r2SCAN+D3(BJ) run on Hf₂NbSe₆ (hafnium niobium selenide) (No. 148) finished: D_calc = 7.123 g/cm³, ⟨dNN⟩ = 2.627 Å, unit-cell edge length a = 6.335 Å, lattice parameter c = 18.59 Å, ⟨d⟩ from the Nb site to its 6 NNs = 2.619 Å
WC run on CaNiSn3 (I4mm) finished: average DOS within approximately ±0.2 eV of the Fermi level = 0.330 states/eV per atom
SCAN run on GaAl₂P₃ (gallium aluminum phosphide) (No. 71) (remark: doubtful: it includes the strain energy of another functional's geometry) finished: formation enthalpy = -0.23 eV per atom
AFQMC run on ordered Rb₀.₅K₀.₅Br (No. 225) finished: cohesive energy = 3.085 eV per atom
MACE-MPA-0 (machine-learned potential) run on Hf₂TaN (hafnium tantalum nitride) (No. 65) finished: formation enthalpy = -0.71 eV per atom
GGA-PBEsol run on GeIO₂Sb (No. 107) (remark: without LO-TO splitting) finished: highest Γ-point phonon frequency = 397 cm^-1
HSE06 run on Cs2NaAlBr6 (Fm-3m) (remark: doubtful) finished: hole conductivity effective mass (directional harmonic mean) = 1.232 m_e
PBEsol on HSE06 bands + spin-orbit coupling run on rutile tin(IV) oxide (No. 136), +4.5% shear deformation between [001] and [110] finished: orientation-averaged electron mobility at 300 K = 367.9 cm2/V·s [expt.: unstrained SnO2 (P42/mnm): electron mobility = 260 cm²/(V s) (approximate)]
HSE06 run on Li3AgAu2At6 (P31m) finished: volume per atom = 37.1 Å³ per atom
PET-OMat-S (machine-learned potential) run on Nb-Mo-In compound Nb₂MoIn₉ (No. 69) finished: formation enthalpy = 0.15 eV per atom
r2SCAN-L run on S₃TaTeZr (No. 156), at the lattice parameters of TaMoS₃Te finished: average DOS within approximately ±0.2 eV of the Fermi level = 0.862 states/eV per atom
SG4 run on Pb₃S₂Se₄Sn₃ (No. 164), ε_[11̄00] = +1.5%, uniaxial finished: energy difference ΔE with respect to the unstrained lattice = 1.004 meV/atom, longitudinal stress in uniaxial tension (+) or compression (−) = 0.843 GPa